Calculated properties

Q: What does r2SCAN+rVV10 give for B2H6 on the (101) surface of α-cristobalite SiO2 carrying 4.9 F atoms per nm² (not dissociated, surface concentration 0.61E14 cm-2)?
A: The shortest nonbonded distance from adsorbate H to surface Si is 3.21 Å and the largest change in B-H bond length on adsorption is 0.004 Å.